Simulation summary

With r2SCAN meta-GGA, we obtain for La2PdCuGe2 (space group P-6m2) a cell volume per atom of 23 Å^3/atom.
With r2SCAN meta-GGA, we obtain for HfNbAsP (space group P-6m2) a cell volume per atom of 18 Å^3/atom.